Calculated properties

ScYO₃ (space group Cm, no. 8) / DFT-r2SCAN / calculated density 4.455 g/cm^3 / average nearest-neighbor distance 2.101 Å / a-axis length 12.42 Å / lattice parameter b 3.300 Å / lattice constant c 6.956 Å / cell angle beta (conventional cell) 108.0 degrees [observed: ScYO3 (perovskite, Pnma): density 4.931 g/cm³ (from unit-cell volume)]
In₂BSb₃ (space group I-4m2, no. 119) / DFT-PBEsol / calculated density 5.905 g/cm^3 / average nearest-neighbor distance 2.592 Å / a-axis length 4.239 Å / lattice constant c 18.96 Å / mean bond length between the B site and its 4 nearest neighbours 2.425 Å
ZrSi₇C₈ (space group P3m1, no. 156) / DFT-r2SCAN / calculated density 3.609 g/cm^3 / average nearest-neighbor distance 1.906 Å / a-axis length 3.133 Å / lattice constant c 20.78 Å / mean bond length between the Zr site and its 4 nearest neighbours 2.116 Å
Y₃InN₄ (space group I4/mmm, no. 139) / DFT-PBEsol / calculated density 6.512 g/cm^3 / average nearest-neighbor distance 2.387 Å / a-axis length 4.820 Å / lattice constant c 9.606 Å / mean bond length between the Y site and its 6 nearest neighbours 2.403 Å